{"compound": "HO2⁻-induced Mo–O scission in MoO2(OH)-OMoO2OH (a cluster mimicking MoO3) in aqueous medium via a pathway that preserves the reagent's O–O bond", "system": "3 further explicit waters, etchant at 1 mol/L, a path on which the metal first binds the new group", "method": "LC-ωPBE-D3(BJ)/SMD//B3LYP-D4", "remark": "this method missed its lab check; the vibrations don't confirm a saddle; includes the metal's uptake of water; the metal may hold too few waters; forms with a further bridge, which can be much lower, were left out", "G_rel of the 1st TS (forming Mo–O bond, 25 °C, zero at separated reactants) [kJ/mol]": -69.7, "Gibbs free energy change from the isolated reactants to transition state 3 (molybdenum–oxygen bond scission) at 25 °C [kJ/mol]": -46.6}
{"compound": "water attack on cluster-modeled GeO2 (Ge(OGeH3)(OH)2-OGeH3) with Ge-O bond rupture in aqueous solution", "system": "3 further explicit waters, in pure water, associative path", "method": "ωB97M-V/SMD//B3LYP-D4", "remark": "this method missed its lab check; in ωB97M-V/SMD it lies below a neighboring minimum, so is no barrier from that side", "G_rel of the 1st TS (forming Ge–O bond, 25 °C, zero at separated reactants) [kJ/mol]": 32.3, "Gibbs free energy of TS2 (2 H transfers) relative to the separated reactants at 25 °C [kJ/mol]": 63.2, "free energy of the third activated complex (H transfer) relative to the sum of the individual reactant free energies at 25 °C [kJ/mol]": 60.7}
{"compound": "cleavage of the Si–Ge bond by aqueous F⁻ in the SiHF2-GeH3 cluster model of SiGe", "system": "3 further explicit waters, etchant at 1 mol/L, associative path", "method": "DLPNO-CCSD(T)/CBS//B3LYP-D4 plus ωB97M-V/SMD solvation", "remark": "this method missed its lab check; no saddle was found, so a constrained structure stands in for it; in ωB97M-V/SMD it lies below a neighboring minimum, so is no barrier from that side", "G_rel of the 1st TS (forming Si–F bond, 25 °C, zero at separated reactants) [kJ/mol]": 29.7}
{"compound": "aqueous oxidation of the Si-H bond of Si(SiH3)(PH2)(OH)-H (a cluster model of silicon with phosphorus) by H2O2", "system": "3 further explicit waters, etchant at 1 mol/L, multistep oxidation", "method": "DLPNO-CCSD(T)/CBS//B3LYP-D4 plus ωB97M-V/SMD solvation", "remark": "this method missed its lab check; in ωB97M-V/SMD it lies below a neighboring minimum, so is no barrier from that side", "free energy of TS1 (Si–O formation with H transfer) relative to the isolated reactants at 25 °C [kJ/mol]": 82.8}
{"compound": "aqueous-phase Si–Cl bond cleavage by H2O in a Si(SiH3)3–Cl cluster representing silicon after halogen etching", "system": "3 further explicit waters, in pure water, associative path", "method": "PBE0-D3(BJ)/SMD//B3LYP-D4", "remark": "this method missed its lab check; no saddle was found, so a constrained structure stands in for it", "G_rel of the 1st TS (forming Si–O bond, 25 °C, zero at separated reactants) [kJ/mol]": 28.2}
{"compound": "cleavage of the Si-N bond in SiF3-N(SiH3)2 (Si3N4 cluster model) by aqueous F⁻ in the presence of NH4⁺", "system": "3 further explicit waters, etchant at 1 mol/L, its parts already together, associative path", "method": "ωB97M-V/C-PCM//B3LYP-D4", "remark": "this method missed its lab check; no saddle was found, so a constrained structure stands in for it; in ωB97M-V/SMD it lies below a neighboring minimum, so is no barrier from that side", "G_rel of the 1st TS (forming Si–F bond, 25 °C, zero at separated reactants) [kJ/mol]": 33.6}
{"compound": "the aqueous cleavage of the Si-Si bond of SiH2F-SiH3 (a cluster model of silicon) by F⁻", "system": "3 further explicit waters, etchant at 1 mol/L, associative path", "method": "r2SCAN-D4/SMD//B3LYP-D4", "remark": "this method missed its lab check; no saddle was found, so a constrained structure stands in for it", "G_rel of the 1st TS (forming Si–F bond, 25 °C, zero at separated reactants) [kJ/mol]": 29.1, "G_rel of the 3rd TS (Si-O bond-forming step, T = 25 °C, zero at separated reactants) [kJ/mol]": 69.2}
{"compound": "Si–H bond-breaking step for Si(OSiH3)3-H + H3PO4 in aqueous solution (Si native oxide cluster model)", "system": "3 further explicit waters, etchant at 1 mol/L, associative path", "method": "ωB97M-V/C-PCM//B3LYP-D4", "remark": "this method missed its lab check; in ωB97M-V/SMD it lies below a neighboring minimum, so is no barrier from that side", "free energy of TS1 (Si–O formation with H transfer) relative to the isolated reactants at 25 °C [kJ/mol]": 65.4}
{"compound": "Si nitride Si-N bond cleavage by F⁻ (SiF3-NHSiH3 cluster, water as solvent)", "system": "3 further explicit waters, etchant at 1 mol/L, associative path", "method": "DLPNO-CCSD(T)/CBS//B3LYP-D4 plus ωB97M-V/SMD solvation", "remark": "this method missed its lab check; in ωB97M-V/SMD it lies below a neighboring minimum, so is no barrier from that side; the vibrations don't confirm a saddle", "G_rel of the 1st TS (forming Si–F bond, 25 °C, zero at separated reactants) [kJ/mol]": 21.8}
{"compound": "HF-assisted hydrolysis of the Si-Cl bond of SiH(SiH3)2-Cl (cluster model of halogen-etched Si) in water", "system": "3 further explicit waters, etchant at 1 mol/L, associative path", "method": "LC-ωPBE-D3(BJ)/SMD//B3LYP-D4", "remark": "this method missed its lab check; no saddle was found, so a constrained structure stands in for it", "G_rel of the 1st TS (forming Si–O bond, 25 °C, zero at separated reactants) [kJ/mol]": 36.7}
{"compound": "Ge–O bond cleavage in GeH2(SiH3)-OH (a cluster model of SiGe) by HF2⁻ in aqueous solution", "system": "3 further explicit waters, etchant at 1 mol/L, associative path", "method": "ωB97M-V/C-PCM//B3LYP-D4", "remark": "this method missed its lab check; no saddle was found, so a constrained structure stands in for it", "G_rel of the 1st TS (forming Ge–F bond, 25 °C, zero at separated reactants) [kJ/mol]": 60.5, "Gibbs free energy change from the isolated reactants to transition state 3 (germanium–oxygen bond scission) at 25 °C [kJ/mol]": 34.9}
{"compound": "cleavage of the Si–H bond in the silicon cluster model Si(SiH3)2(OH)–H by HF in aqueous solution", "system": "3 further explicit waters, etchant at 1 mol/L, associative path", "method": "r2SCAN-D4/SMD//B3LYP-D4", "remark": "this method missed its lab check; in ωB97M-V/SMD it lies below a neighboring minimum, so is no barrier from that side", "first transition-state Gibbs energy referenced to infinitely separated reactants (silicon–fluorine bond formation and 2 hydrogen transfers, 25 °C) [kJ/mol]": 52.5}
{"compound": "the aqueous cleavage of the Si-Si bond of SiH(GeH3)(SiH3)-SiH3 (a cluster model of SiGe) by HF", "system": "3 further explicit waters, etchant at 1 mol/L, associative path", "method": "ωB97M-V/C-PCM//B3LYP-D4", "remark": "this method missed its lab check; in ωB97M-V/SMD it lies below a neighboring minimum, so is no barrier from that side", "first transition-state Gibbs energy referenced to infinitely separated reactants (silicon–fluorine bond formation and 2 hydrogen transfers, 25 °C) [kJ/mol]": 92.0}
{"compound": "solution-phase Si-Si bond oxidation of Si(OH)3-SiH3 (Si cluster model, oxidizer: H2O2, solvent: water)", "system": "6 further explicit waters, etchant at 1 mol/L, multistep oxidation", "method": "r2SCAN-D4/SMD//B3LYP-D4", "remark": "this method missed its lab check; in ωB97M-V/SMD it lies below a neighboring minimum, so is no barrier from that side", "free energy of TS1 (Si–O formation with H transfer) relative to the isolated reactants at 25 °C [kJ/mol]": 54.6}
{"compound": "aqueous cleavage of the Si-H bond of Si-H at a corner of a ten-atom cage cut from silicon and capped with H, as on a (111) face (a cluster model of silicon) by water", "system": "3 further explicit waters, in pure water, associative path", "method": "r2SCAN-D4/SMD//B3LYP-D4", "remark": "this method missed its lab check; in ωB97M-V/SMD it lies below a neighboring minimum, so is no barrier from that side", "first transition-state Gibbs energy referenced to infinitely separated reactants (silicon–oxygen bond formation and 2 hydrogen transfers, 25 °C) [kJ/mol]": 101.4}
{"compound": "cleavage of the Si–H bond in the SiH(GeH3)F–H cluster model of SiGe by OH⁻ in aqueous solution", "system": "3 further explicit waters, etchant at 1 mol/L, associative path", "method": "DLPNO-CCSD(T)/CBS//B3LYP-D4 plus ωB97M-V/SMD solvation", "remark": "this method missed its lab check; no saddle was found, so a constrained structure stands in for it; in ωB97M-V/SMD it lies below a neighboring minimum, so is no barrier from that side", "free energy of TS1 (Si–O formation with H transfer) relative to the isolated reactants at 25 °C [kJ/mol]": 32.3}
{"compound": "In–N bond cleavage in In(OH)2(H2O)-NHIn(OH)2(H2O) (a cluster model of InN) by HCl in aqueous solution", "system": "3 further explicit waters, etchant at 1 mol/L, its parts already together, a path on which the metal first binds the new group", "method": "LC-ωPBE-D3(BJ)/SMD//B3LYP-D4", "remark": "this method missed its lab check; no saddle was found, so a constrained structure stands in for it; includes the metal's uptake of water; the metal may hold too few waters; forms with a further bridge, which can be much lower, were left out", "G_rel of the 1st TS (forming In–Cl bond, 25 °C, zero at separated reactants) [kJ/mol]": -58.9}
{"compound": "wet-etch reaction in which liquid water breaks the Si-Si bond of silicon modeled as a Si(SiH3)2F-SiH3 cluster", "system": "3 further explicit waters, in pure water, associative path", "method": "LC-ωPBE-D3(BJ)/SMD//B3LYP-D4", "remark": "this method missed its lab check; in ωB97M-V/SMD it lies below a neighboring minimum, so is no barrier from that side", "first transition-state Gibbs energy referenced to infinitely separated reactants (silicon–oxygen bond formation and 2 hydrogen transfers, 25 °C) [kJ/mol]": 68.0}
{"compound": "aqueous cleavage of the Si-O bond of Si(C2H5)(OH)2-OSiH3 (a cluster model of a low-k film or a silane's monolayer) by HF", "system": "3 further explicit waters, etchant at 1 mol/L, associative path", "method": "ωB97M-V/SMD//B3LYP-D4", "remark": "this method missed its lab check; in ωB97M-V/SMD it lies below a neighboring minimum, so is no barrier from that side", "free energy of TS1 (Si–F formation with H transfer) relative to the isolated reactants at 25 °C [kJ/mol]": 64.2, "relative Gibbs energy of TS2 (hydrogen transfer, 25 °C, separated reactants as zero) [kJ/mol]": 50.5, "Gibbs free energy change from the isolated reactants to transition state 3 (silicon–oxygen bond scission) at 25 °C [kJ/mol]": 44.9}
{"compound": "aqueous oxidation of the Si-Si bond of SiH(OSiH3)2-SiH3 (a cluster model of silicon's native oxide) by H2O2", "system": "3 further explicit waters, etchant at 1 mol/L, multistep oxidation", "method": "LC-ωPBE-D3(BJ)/SMD//B3LYP-D4", "remark": "this method missed its lab check; in ωB97M-V/SMD it lies below a neighboring minimum, so is no barrier from that side", "free energy of TS1 (Si–O formation with H transfer) relative to the isolated reactants at 25 °C [kJ/mol]": 65.8}
{"compound": "Ga(OH)2(H2O)-OIn(OH)2(H2O) + HCl reaction in water (Ga-O cleavage, cluster model of In, Ga, Zn or Sn oxide, e.g. IGZO, ITO)", "system": "3 further explicit waters, etchant at 1 mol/L, its parts already together, a path on which the metal first binds the new group", "method": "ωB97M-V/SMD//B3LYP-D4", "remark": "this method missed its lab check; the vibrations don't confirm a saddle; includes the metal's uptake of water; the metal may hold too few waters; forms with a further bridge, which can be much lower, were left out", "G_rel of the 1st TS (forming Ga–Cl bond, 25 °C, zero at separated reactants) [kJ/mol]": -72.6}
{"compound": "aqueous etch step in which H2O breaks the Si-O bond of SiH2(OSiH3)-OSiH3 (a cluster representing HSQ)", "system": "3 further explicit waters, in pure water, associative path", "method": "DLPNO-CCSD(T)/CBS//B3LYP-D4 plus ωB97M-V/SMD solvation", "remark": "this method missed its lab check; in ωB97M-V/SMD it lies below a neighboring minimum, so is no barrier from that side; the vibrations don't confirm a saddle", "G_rel of the 1st TS (forming Si–O bond, 25 °C, zero at separated reactants) [kJ/mol]": 44.4}
{"compound": "the aqueous oxidation of the Si-Ge bond of SiH(GeH3)F-GeH3 (a cluster model of SiGe) by peracetic acid", "system": "3 further explicit waters, etchant at 1 mol/L, multistep oxidation", "method": "PBE0-D3(BJ)/SMD//B3LYP-D4", "remark": "this method missed its lab check; in ωB97M-V/SMD it lies below a neighboring minimum, so is no barrier from that side", "free energy of TS1 (Si–O formation with H transfer) relative to the isolated reactants at 25 °C [kJ/mol]": 37.2}
{"compound": "hydrolysis of the Si-H bond of Si(GeH3)(SiH3)2-H (SiGe cluster model) in water", "system": "3 further explicit waters, in pure water, associative path", "method": "LC-ωPBE-D3(BJ)/SMD//B3LYP-D4", "remark": "this method missed its lab check; in ωB97M-V/SMD it lies below a neighboring minimum, so is no barrier from that side", "first transition-state Gibbs energy referenced to infinitely separated reactants (silicon–oxygen bond formation and 2 hydrogen transfers, 25 °C) [kJ/mol]": 118.4}
{"compound": "water attack on cluster-modeled SiCN (Si(CH3)(OH)2-NHSiH3) with Si-N bond rupture in aqueous solution", "system": "3 further explicit waters, in pure water, associative path", "method": "r2SCAN-D4/SMD//B3LYP-D4", "remark": "this method missed its lab check; in ωB97M-V/SMD it lies below a neighboring minimum, so is no barrier from that side", "free energy of TS1 (Si–O formation with H transfer) relative to the isolated reactants at 25 °C [kJ/mol]": 81.5, "ΔG_TS2 (Si-N breaking + 2 H transfers, T = 25 °C, relative to the free reactants) [kJ/mol]": 76.3}
{"compound": "the aqueous oxidation of the Si-H bond of Si(GeH3)3-H (a cluster model of SiGe) by H2O2", "system": "3 further explicit waters, etchant at 1 mol/L, multistep oxidation", "method": "LC-ωPBE-D3(BJ)/SMD//B3LYP-D4", "remark": "this method missed its lab check; in ωB97M-V/SMD it lies below a neighboring minimum, so is no barrier from that side", "first transition-state Gibbs energy referenced to infinitely separated reactants (silicon–oxygen bond formation and 2 hydrogen transfers, 25 °C) [kJ/mol]": 107.8}
{"compound": "aqueous cleavage of the Si-O bond of Si(OSi(OH)3)2(OH)-OSi(OH)3 (a cluster model of SiO2) by OH⁻", "system": "3 further explicit waters, etchant at 1 mol/L, associative path", "method": "PBE0-D3(BJ)/SMD//B3LYP-D4", "remark": "this method missed its lab check; in ωB97M-V/SMD it lies below a neighboring minimum, so is no barrier from that side", "G_rel of the 1st TS (forming Si–O bond, 25 °C, zero at separated reactants) [kJ/mol]": 19.7, "relative Gibbs energy of TS2 (hydrogen transfer, 25 °C, separated reactants as zero) [kJ/mol]": 8.1}
{"compound": "the aqueous cleavage of the Si-O bond of SiF3-OSiH3 (a cluster model of SiO2) by H2PO4⁻", "system": "3 further explicit waters, etchant at 1 mol/L, associative path", "method": "ωB97M-V/C-PCM//B3LYP-D4", "remark": "this method missed its lab check; no saddle was found, so a constrained structure stands in for it", "G_rel of the 1st TS (forming Si–O bond, 25 °C, zero at separated reactants) [kJ/mol]": 27.3}
{"compound": "the aqueous cleavage of the Si-O bond of SiF3-OSiF3 (a cluster model of SiO2) by HF with H3O⁺", "system": "3 further explicit waters, etchant at 1 mol/L, its parts already together, associative path", "method": "PBE0-D3(BJ)/SMD//B3LYP-D4", "remark": "this method missed its lab check; in ωB97M-V/SMD it lies below a neighboring minimum, so is no barrier from that side", "free energy of TS1 (Si–F formation with H transfer) relative to the isolated reactants at 25 °C [kJ/mol]": 36.0, "Gibbs free energy of the fourth transition state (Si-O bond cleavage) relative to the separated reactants at 25 °C [kJ/mol]": 35.7}
{"compound": "aqueous Si–Ge oxidation reaction between H2O2 and the Si(OH)3–GeH3 molecular cluster model of SiGe", "system": "3 further explicit waters, etchant at 1 mol/L, multistep oxidation", "method": "ωB97M-V/C-PCM//B3LYP-D4", "remark": "this method missed its lab check; in ωB97M-V/SMD it lies below a neighboring minimum, so is no barrier from that side", "free energy of TS1 (Si–O formation with H transfer) relative to the isolated reactants at 25 °C [kJ/mol]": 72.9}
{"compound": "aqueous cleavage of the Si-O bond of SiF2-O in the ring SiF2O(SiH2O)2 (a cluster model of strained SiO2) by acid hydrolysis with H3O⁺", "system": "3 further explicit waters, etchant at 1 mol/L, associative path", "method": "PBE0-D3(BJ)/SMD//B3LYP-D4", "remark": "this method missed its lab check; in ωB97M-V/SMD it lies below a neighboring minimum, so is no barrier from that side; probably too high, as the hydronium must stay beside the bond", "G_rel of the 1st TS (forming Si–O bond, 25 °C, zero at separated reactants) [kJ/mol]": 73.4, "Gibbs free energy change from the isolated reactants to the third transition state (coupled Si-O cleavage and H transfer) at 25 °C [kJ/mol]": 65.0}
{"compound": "the aqueous cleavage of the Si-Ge bond of Si(GeH3)F2-GeH3 (a cluster model of SiGe) by OH⁻", "system": "3 further explicit waters, etchant at 1 mol/L, associative path", "method": "ωB97M-V/SMD//B3LYP-D4", "remark": "this method missed its lab check; in ωB97M-V/SMD it lies below a neighboring minimum, so is no barrier from that side", "first transition-state Gibbs energy referenced to infinitely separated reactants (silicon–oxygen bond formation and 2 hydrogen transfers, 25 °C) [kJ/mol]": 35.9}